crystal; symmetry; system; method; remark; mean electron mass [m_e]
In3Al3P4As2; P3m1; -; DFT (PBEsol); -; 0.10
BiAsSe3; P21/m; -; r2SCAN meta-GGA; -; 0.17
Ba2PbO2S2; P2_1/m, no. 11; on the lattice of Ba2GeO2S2; DFT (PBEsol); -; 0.36
calcium metavanadate (CaV2O6); C2/m, no. 12; -1.5% uniaxial strain along [010]; DFT (PBEsol); doubtful; 4.24